{"compound": "ordered In0.25Al0.75Te", "space_group": "P63mc", "method": "HSE06 with spin-orbit coupling where it matters, at 300 K", "valence-band DOS effective mass m_d* from HSE06 [mₑ]": 0.50}
{"compound": "Cu2CdGeTe2Se2", "space_group": "C2", "method": "HSE06 with spin-orbit coupling where it matters, at 300 K", "valence-band DOS effective mass m_d* from HSE06 [mₑ]": 0.44}
{"compound": "Th3AsN3", "space_group": "R3m", "method": "HSE06 with spin-orbit coupling where it matters, at 300 K", "valence-band DOS effective mass m_d* from HSE06 [mₑ]": 0.72}
{"compound": "CaP", "space_group": "P-62m", "method": "HSE06 with spin-orbit coupling where it matters, at 300 K", "valence-band DOS effective mass m_d* from HSE06 [mₑ]": 0.58}
{"compound": "HgZn2Se3", "space_group": "Cc", "method": "HSE06 with spin-orbit coupling where it matters, at 300 K", "valence-band DOS effective mass m_d* from HSE06 [mₑ]": 0.73}
{"compound": "chalcopyrite ZnSiAs2", "space_group": "I-42d", "method": "HSE06 with spin-orbit coupling where it matters, at 300 K", "valence-band DOS effective mass m_d* from HSE06 [mₑ]": 0.34}
{"compound": "BiCu3Te3", "space_group": "R-3", "method": "HSE06 with spin-orbit coupling where it matters, at 300 K", "valence-band DOS effective mass m_d* from HSE06 [mₑ]": 0.29}
{"compound": "ordered Cd0.75Zn0.25Te", "space_group": "P-43m", "method": "HSE06 with spin-orbit coupling where it matters, at 300 K", "valence-band DOS effective mass m_d* from HSE06 [mₑ]": 0.83}
{"compound": "sulvanite Cu3NbTe4", "space_group": "P-43m", "method": "HSE06 with spin-orbit coupling where it matters, at 300 K", "valence-band DOS effective mass m_d* from HSE06 [mₑ]": 0.72}
{"compound": "Hg2ZnTe3", "space_group": "Cc", "method": "HSE06 with spin-orbit coupling where it matters, at 300 K", "valence-band DOS effective mass m_d* from HSE06 [mₑ]": 0.56}
{"compound": "Ga4AsP3", "space_group": "P-43m", "method": "HSE06 with spin-orbit coupling where it matters, at 300 K", "valence-band DOS effective mass m_d* from HSE06 [mₑ]": 0.74}
{"compound": "α-ZnP2", "space_group": "P43212", "method": "HSE06 with spin-orbit coupling where it matters, at 300 K", "valence-band DOS effective mass m_d* from HSE06 [mₑ]": 1.63}
{"compound": "Ag2CdSnSeS3", "space_group": "Cm", "method": "HSE06 with spin-orbit coupling where it matters, at 300 K", "valence-band DOS effective mass m_d* from HSE06 [mₑ]": 1.05}
{"compound": "pyrite-type PtP2", "space_group": "Pa-3", "method": "HSE06 with spin-orbit coupling where it matters, at 300 K", "valence-band DOS effective mass m_d* from HSE06 [mₑ]": 1.31}
{"compound": "ordered InAs0.75P0.25", "space_group": "Pmm2", "method": "HSE06 with spin-orbit coupling where it matters, at 300 K", "valence-band DOS effective mass m_d* from HSE06 [mₑ]": 0.49}
{"compound": "stannite CuZn2GaSe4", "method": "HSE06 with spin-orbit coupling where it matters, at 300 K", "valence-band DOS effective mass m_d* from HSE06 [mₑ]": 0.69}
{"compound": "AlAs", "method": "HSE06 with spin-orbit coupling where it matters, at 300 K", "valence-band DOS effective mass m_d* from HSE06 [mₑ]": 0.92}
{"compound": "CdInAsS", "space_group": "R3m", "method": "HSE06 with spin-orbit coupling where it matters, at 300 K", "valence-band DOS effective mass m_d* from HSE06 [mₑ]": 0.36}
{"compound": "LuAgSe2", "space_group": "P212121", "method": "HSE06 with spin-orbit coupling where it matters, at 300 K", "valence-band DOS effective mass m_d* from HSE06 [mₑ]": 0.58}
{"compound": "ZnAs2", "space_group": "P21/c", "method": "HSE06 with spin-orbit coupling where it matters, at 300 K", "valence-band DOS effective mass m_d* from HSE06 [mₑ]": 0.87}
{"compound": "beta-CdIn2Se4", "space_group": "I-4", "method": "HSE06 with spin-orbit coupling where it matters, at 300 K", "valence-band DOS effective mass m_d* from HSE06 [mₑ]": 0.61}
{"compound": "CdSiN2", "space_group": "Pna21", "method": "HSE06 with spin-orbit coupling where it matters, at 300 K", "valence-band DOS effective mass m_d* from HSE06 [mₑ]": 2.05}
{"compound": "Ag2Ga2Se3S", "space_group": "C2", "method": "HSE06 with spin-orbit coupling where it matters, at 300 K", "valence-band DOS effective mass m_d* from HSE06 [mₑ]": 0.68}
{"compound": "LaCuOSe", "space_group": "P4/nmm", "system": "carriers: holes", "method": "HSE06 with spin-orbit coupling where it matters, at 300 K", "valence-band DOS effective mass m_d* from HSE06 [mₑ]": 0.84}